DFT results

Sc3GaN4 (P4/mmm, tetragonal)
functional: DFT-r2SCAN
theoretical electronic band gap: 0.63 eV